Q: What does r2SCAN + T-matrix and Boltzmann transport give for Al on Si's site in 3C-SiC (F-43m) (charge -1, no free-carrier scattering, 1e20 defects/cm³, 300 K, relaxation-time approximation) (remark: this method missed its lab check on dopants that give free carriers; the defect's scattering is probably a little low)?
A: The upper cutoff frequency for 50% of the cumulative phonon thermal conductivity is 4.8 THz and the phonon mean-free-path threshold below which 50% of heat conduction occurs is 720 nm.

Q: What does HSE06 (partly with r2SCAN force constants) + T-matrix and Boltzmann transport give for Li on Be's site in wurtzite BeO (P63mc) (charge -1, no free-carrier scattering, 1e20 defects/cm³, 300 K, relaxation-time approximation) (remark: the same calculation in r2SCAN missed its lab check on dopants that give free carriers; the defect's scattering is probably a little low)?
A: The upper cutoff frequency for 50% of the cumulative phonon thermal conductivity is 8.7 THz and the phonon mean-free-path threshold below which 50% of heat conduction occurs is 63 nm.

Q: What does r2SCAN + T-matrix and Boltzmann transport give for Bi substituting for Zn (Bi_Zn) in wurtzite ZnO (P63mc) (q = +1, defect density 1×10²⁰ cm⁻³, RTA at 300 K, without phonon-carrier scattering) (remark: this method missed its lab check on dopants that give free carriers; the defect's scattering is probably a little low)?
A: The upper cutoff frequency for 50% of the cumulative phonon thermal conductivity is 2.9 THz and the phonon mean-free-path threshold below which 50% of heat conduction occurs is 30 nm.

Task: estimate the PBEsol (partly with r2SCAN force constants) + T-matrix and Boltzmann transport result for substitutional Al (Al_C) in C (Fd-3m) (within the relaxation time approximation at 300 K, 1 × 10^20 defects per cm^3, each with charge +1 and 2 unpaired electrons, no scattering by free carriers) (remark: the same calculation in r2SCAN missed its lab check on dopants that give free carriers; leaves out scattering by the defect's spin or reorientation; rough, as its spin state depends on the k-points).
Answer: upper cutoff frequency for 50% of the cumulative phonon thermal conductivity 5.4 THz and phonon mean-free-path threshold below which 50% of heat conduction occurs 1300 nm

Q: What does PBEsol (partly with r2SCAN force constants) + T-matrix and Boltzmann transport give for Cu on Ge's site in diamond-cubic Ge (Fd-3m) (charge -3, no free-carrier scattering, 1e20 defects/cm³, 300 K, relaxation-time approximation) (remark: the same calculation in r2SCAN missed its lab check on dopants that give free carriers; from a small supercell, whose images affect the defect strongly; the host's gap nearly or wholly closes in this functional; sensitive to a small gap between the defect's levels)?
A: The upper cutoff frequency for 50% of the cumulative phonon thermal conductivity is 1.0 THz and the phonon mean-free-path threshold below which 50% of heat conduction occurs is 670 nm.

Task: estimate the HSE06 (partly with r2SCAN force constants) + T-matrix and Boltzmann transport result for Si substituting for In (Si_In) in bixbyite In2O3 (Ia-3) (In site with S6 symmetry, charge state +1, free-carrier scattering neglected, defect concentration 1 × 10²⁰ cm⁻³, at 300 K, within the RTA) (remark: the same calculation in r2SCAN missed its lab check on dopants that give free carriers; the defect's scattering is probably a little low).
Answer: upper cutoff frequency for 50% of the cumulative phonon thermal conductivity 1.5 THz and phonon mean-free-path threshold below which 50% of heat conduction occurs 120 nm

Task: estimate the r2SCAN + T-matrix and Boltzmann transport result for O on Sb's site in AlSb (F-43m) (charge -1, O relaxed off the site, no free-carrier scattering, 1e20 defects/cm³, 300 K, relaxation-time approximation) (remark: this method missed its lab check on dopants that give free carriers; the defect's scattering is probably a little low).
Answer: upper cutoff frequency for 50% of the cumulative phonon thermal conductivity 1.5 THz and phonon mean-free-path threshold below which 50% of heat conduction occurs 32 nm

Task: estimate the PBEsol (partly with r2SCAN force constants) + T-matrix and Boltzmann transport result for S on P's site in zinc-blende GaP (F-43m) (charge +1, no free-carrier scattering, 1e20 defects/cm³, 300 K, relaxation-time approximation) (remark: the same calculation in r2SCAN missed its lab check on dopants that give free carriers; the defect's scattering is probably a little low).
Answer: upper cutoff frequency for 50% of the cumulative phonon thermal conductivity 1.8 THz and phonon mean-free-path threshold below which 50% of heat conduction occurs 690 nm

Q: What does r2SCAN + T-matrix and Boltzmann transport give for interstitial H in monoclinic ZrO2 (P21/c) (charge +1, no free-carrier scattering, 1e20 defects/cm³, 300 K, relaxation-time approximation) (remark: this method missed its lab check on dopants that give free carriers; the defect's scattering is probably a little low; the host's anharmonic force constants fit less well than usual)?
A: The upper cutoff frequency for 50% of the cumulative phonon thermal conductivity is 2.8 THz and the phonon mean-free-path threshold below which 50% of heat conduction occurs is 27 nm.

Task: estimate the PBEsol (partly with r2SCAN force constants) + T-matrix and Boltzmann transport result for Na substituting for B (Na_B) in c-BN (q = -2, defect density 1×10²⁰ cm⁻³, RTA at 300 K, without phonon-carrier scattering) (remark: the same calculation in r2SCAN missed its lab check on dopants that give free carriers; the defect's scattering is probably a little low).
Answer: upper cutoff frequency for 50% of the cumulative phonon thermal conductivity 7.0 THz and phonon mean-free-path threshold below which 50% of heat conduction occurs 160 nm

Q: What does r2SCAN + T-matrix and Boltzmann transport give for Pb substituting for Al (Pb_Al) in alpha-Al2O3 (R-3c) (q = +1, defect density 1×10²⁰ cm⁻³, RTA at 300 K, without phonon-carrier scattering) (remark: this method missed its lab check on dopants that give free carriers; the defect's scattering is probably a little low; may not be converged in the phonon mesh)?
A: The upper cutoff frequency for 50% of the cumulative phonon thermal conductivity is 5.6 THz and the phonon mean-free-path threshold below which 50% of heat conduction occurs is 25 nm.

Q: What does r2SCAN + T-matrix and Boltzmann transport give for P substituting for O (P_O) in baddeleyite-type HfO2 (threefold-coordinated O site, charge state +5, P relaxed off-site into an interstitial–vacancy-like configuration, free-carrier scattering neglected, defect concentration 1×10²⁰ cm⁻³, T = 300 K, RTA) (remark: this method missed its lab check on dopants that give free carriers; the defect's scattering is probably a little low; the host's anharmonic force constants fit less well than usual)?
A: The upper cutoff frequency for 50% of the cumulative phonon thermal conductivity is 2.0 THz and the phonon mean-free-path threshold below which 50% of heat conduction occurs is 34 nm.

Task: estimate the HSE06 (partly with r2SCAN force constants) + T-matrix and Boltzmann transport result for Sb substituting for Ga (Sb_Ga) in zinc-blende GaAs (F-43m) (q = +2, defect density 1×10²⁰ cm⁻³, RTA at 300 K, without phonon-carrier scattering) (remark: the same calculation in r2SCAN missed its lab check on dopants that give free carriers; the defect's scattering is probably a little low; the change in the bonds probably reaches beyond the atoms calculated; from a small supercell, whose images affect the defect strongly).
Answer: upper cutoff frequency for 50% of the cumulative phonon thermal conductivity 1.6 THz and phonon mean-free-path threshold below which 50% of heat conduction occurs 240 nm

Task: estimate the PBEsol (partly with r2SCAN force constants) + T-matrix and Boltzmann transport result for Zn substituting for Al (Zn_Al) in zinc-blende AlP (q = -1, defect density 1×10²⁰ cm⁻³, RTA at 300 K, without phonon-carrier scattering) (remark: the same calculation in r2SCAN missed its lab check on dopants that give free carriers; the defect's scattering is probably a little low).
Answer: upper cutoff frequency for 50% of the cumulative phonon thermal conductivity 2.1 THz and phonon mean-free-path threshold below which 50% of heat conduction occurs 230 nm

Q: What does r2SCAN + T-matrix and Boltzmann transport give for Ru substituting for Al (Ru_Al) in w-AlN (q = +1, defect density 1×10²⁰ cm⁻³, RTA at 300 K, without phonon-carrier scattering) (remark: this method missed its lab check on dopants that give free carriers; the defect's scattering is probably a little low)?
A: The upper cutoff frequency for 50% of the cumulative phonon thermal conductivity is 6.1 THz and the phonon mean-free-path threshold below which 50% of heat conduction occurs is 71 nm.

Task: estimate the PBEsol (partly with r2SCAN force constants) + T-matrix and Boltzmann transport result for Ti substituting for In (Ti_In) in zinc-blende InAs (F-43m) (q = +1, defect density 1×10²⁰ cm⁻³, RTA at 300 K, without phonon-carrier scattering) (remark: the same calculation in r2SCAN missed its lab check on dopants that give free carriers; the defect's scattering is probably a little low; the host's gap nearly or wholly closes in this functional).
Answer: upper cutoff frequency for 50% of the cumulative phonon thermal conductivity 0.87 THz and phonon mean-free-path threshold below which 50% of heat conduction occurs 310 nm

Task: estimate the PBEsol (partly with r2SCAN force constants) + T-matrix and Boltzmann transport result for H on As's site in zinc-blende AlAs (F-43m) (neutral, H relaxed off the site, like an interstitial beside a vacancy, 1e20 defects/cm³, 300 K, relaxation-time approximation) (remark: the same calculation in r2SCAN missed its lab check).
Answer: upper cutoff frequency for 50% of the cumulative phonon thermal conductivity 1.3 THz and phonon mean-free-path threshold below which 50% of heat conduction occurs 230 nm

Q: What does PBEsol (partly with r2SCAN force constants) + T-matrix and Boltzmann transport give for substitutional As (As_Si) in diamond cubic Si (Fd-3m) (q = +1, defect density 1×10²⁰ cm⁻³, RTA at 300 K, without phonon-carrier scattering) (remark: the same calculation in r2SCAN missed its lab check on dopants that give free carriers)?
A: The upper cutoff frequency for 50% of the cumulative phonon thermal conductivity is 1.6 THz and the phonon mean-free-path threshold below which 50% of heat conduction occurs is 1300 nm.

Task: estimate the PBEsol (partly with r2SCAN force constants) + T-matrix and Boltzmann transport result for Si substituting for Ga (Si_Ga) in monoclinic Ga2O3 (1 × 10²⁰ cm⁻³ defects of charge +1 on tetrahedral gallium sites, RTA solution at 300 K, scattering by free electrons and holes ignored) (remark: the same calculation in r2SCAN missed its lab check on dopants that give free carriers; the defect's scattering is probably a little low).
Answer: upper cutoff frequency for 50% of the cumulative phonon thermal conductivity 2.1 THz and phonon mean-free-path threshold below which 50% of heat conduction occurs 79 nm

Task: estimate the HSE06 (partly with r2SCAN force constants) + T-matrix and Boltzmann transport result for In substituting for Si (In_Si) in zinc-blende Ge0.5Si0.5 (single-mode RTA at T = 300 K, ordered approximant, net defect charge -1 e, 1×10²⁶ defects/m³, e-ph scattering omitted) (remark: the same calculation in r2SCAN missed its lab check on dopants that give free carriers; the real, disordered material conducts heat much less well).
Answer: upper cutoff frequency for 50% of the cumulative phonon thermal conductivity 1.4 THz and phonon mean-free-path threshold below which 50% of heat conduction occurs 540 nm

Task: estimate the PBEsol (partly with r2SCAN force constants) + T-matrix and Boltzmann transport result for Mo substituting for In (Mo_In) in zinc-blende InP (F-43m) (within the relaxation time approximation at 300 K, 1 × 10^20 defects per cm^3, each with charge +1 and 2 unpaired electrons, no scattering by free carriers) (remark: the same calculation in r2SCAN missed its lab check on dopants that give free carriers; the defect's scattering is probably a little low; leaves out scattering by the defect's spin or reorientation).
Answer: upper cutoff frequency for 50% of the cumulative phonon thermal conductivity 1.2 THz and phonon mean-free-path threshold below which 50% of heat conduction occurs 530 nm

Q: What does HSE06 (partly with r2SCAN force constants) + T-matrix and Boltzmann transport give for N substituting for As (N_As) in cubic BAs (F-43m) (-1 charge state, 1 unpaired spin, N displaced from the lattice site, 1×10²⁰ defects per cm³, at 300 K, within the relaxation time approximation, without phonon-carrier scattering) (remark: the same calculation in r2SCAN missed its lab check on dopants that give free carriers; leaves out scattering by the defect's spin or reorientation; from a small supercell, whose images affect the defect strongly)?
A: The upper cutoff frequency for 50% of the cumulative phonon thermal conductivity is 2.7 THz and the phonon mean-free-path threshold below which 50% of heat conduction occurs is 350 nm.

Task: estimate the PBEsol (partly with r2SCAN force constants) + T-matrix and Boltzmann transport result for the O interstitial (O_i) in wurtzite GaN (net charge +1, 1 unpaired e⁻, 1E20 defects/cc, temperature 300 K, relaxation-time approx., free-carrier scattering omitted) (remark: the same calculation in r2SCAN missed its lab check on dopants that give free carriers; the defect's scattering is probably a little low; leaves out scattering by the defect's spin or reorientation; from a small supercell, whose images affect the defect strongly).
Answer: upper cutoff frequency for 50% of the cumulative phonon thermal conductivity 2.0 THz and phonon mean-free-path threshold below which 50% of heat conduction occurs 800 nm

Task: estimate the r2SCAN + T-matrix and Boltzmann transport result for Pt substituting for Mg (Pt_Mg) in MgO (Fm-3m) (RTA at 300 K, 1×10^20 uncharged defects per cm³, each with 2 unpaired electrons) (remark: this method missed its lab check; leaves out scattering by the defect's spin or reorientation).
Answer: upper cutoff frequency for 50% of the cumulative phonon thermal conductivity 7.2 THz and phonon mean-free-path threshold below which 50% of heat conduction occurs 20 nm